Simulation summary

## K2Cu3Si4O8Te2 (P-3m1)
r2SCAN meta-GGA results
G-modulus: 15 GPa
elastic modulus (E): 39 GPa

## rhombohedral Na2Hf(BO3)2 (R-3, #148)
r2SCAN+rVV10 results
G-modulus: 47 GPa
elastic modulus (E): 120 GPa